* amorphous oxide with a metal composition of In:Ga:Zn = 2:1:3, O atom (bonded to 1 In and 3 Zn; 2.61 Å from the defect) at interstitial H (charge -1; as H on metal; nearest metals In at 1.8 Å, Zn at 2.4 Å, Zn at 2.5 Å, In at 2.8 Å and Zn at 3.0 Å): LAK on r2SCAN geometries (remark: such values missed their lab check; a learned potential made the glass; usually not the lowest form at this charge; the sign means little, as η is near 1) quadrupole coupling C_Q of ¹⁷O -1.66 MHz
* amorphous indium gallium oxide with an atomic In:Ga ratio of 1:5, O atom (bonded to 1 In and 2 Ga; 3.07 Å from the defect) at an O vacancy (charge 0; the missing O was bonded to 3 Ga; nearest metals Ga at 1.7 Å, Ga at 2.2 Å, Ga at 2.2 Å, Ga at 3.4 Å and Ga at 3.5 Å): HSE06 on r2SCAN geometries (remark: such values missed their lab check; a learned potential made the glass; includes a lasting rearrangement of the glass) quadrupole coupling C_Q of ¹⁷O 4.59 MHz
* amorphous oxide with a metal composition of In:Ga:Zn = 3:1:1, O atom (bonded to 2 In and 2 Zn; 2.41 Å from the defect) at interstitial H (charge -1; as a hydroxyl; nearest metals Zn at 2.4 Å, Zn at 2.7 Å, In at 2.7 Å, In at 2.9 Å and In at 2.9 Å): LAK on r2SCAN geometries (remark: such values missed their lab check; a learned potential made the glass; metals trap two of the electrons, and in HSE06 such forms are almost never as stable as charge +1; includes a lasting rearrangement of the glass) quadrupole coupling C_Q of ¹⁷O 2.36 MHz
* amorphous In-Ga-Zn oxide (In:Ga:Zn = 5:1:3), O atom (bonded to 4 In; 3.20 Å from the defect) at interstitial H (charge -1; as a hydroxyl; nearest metals In at 2.5 Å, In at 2.6 Å, In at 2.6 Å, Ga at 2.7 Å and Zn at 3.0 Å): r²SCAN (remark: such values missed their lab check; a learned potential made the glass; it may ionize in a larger cell; metals trap two of the electrons, and in HSE06 such forms are almost never as stable as charge +1) quadrupole coupling C_Q of ¹⁷O 1.61 MHz, field-gradient asymmetry η 0.49
* amorphous oxide with a metal composition of In:Ga:Zn = 3:2:1, O atom (bonded to 1 In, 1 Ga and 1 Zn at 1.83 to 2.12 Å), defect-free quenched configuration #4: LAK on r2SCAN geometries (remark: such values missed their lab check; a learned potential made the glass) quadrupole coupling C_Q of ¹⁷O 5.56 MHz
* amorphous indium gallium oxide with an atomic In:Ga ratio of 1:2, O atom (bonded to 1 In and 2 Ga at 1.83 to 2.11 Å), defect-free quenched configuration #8: r2SCAN with semicore states (remark: such values missed their lab check; a learned potential made the glass) quadrupole coupling C_Q of ¹⁷O 5.05 MHz
* amorphous In-Ga-Zn oxide (In:Ga:Zn = 3:1:2), O atom (bonded to 2 In and 2 Zn; 3.75 Å from the defect) at an O vacancy holding two H (charge 0; as two H on metals; the missing O was bonded to 4 In; nearest metals In at 2.1 Å, In at 2.2 Å, In at 2.5 Å, In at 2.5 Å and Ga at 3.6 Å): HSE06 on r2SCAN geometries (remark: such values missed their lab check; a learned potential made the glass) quadrupole coupling C_Q of ¹⁷O 2.80 MHz
* amorphous gallium zinc oxide with an atomic Ga:Zn ratio of 1:2, O atom (bonded to 1 Ga and 3 Zn; 3.13 Å from the defect) at an O vacancy holding two H (charge +2; as one H on metal and a hydroxyl; the missing O was bonded to 1 Ga and 3 Zn; nearest metals Ga at 1.7 Å, Zn at 2.1 Å, Zn at 2.3 Å, Zn at 2.9 Å and Ga at 3.4 Å): r²SCAN (remark: such values missed their lab check; a learned potential made the glass) quadrupole coupling C_Q of ¹⁷O -2.02 MHz, field-gradient asymmetry η 0.62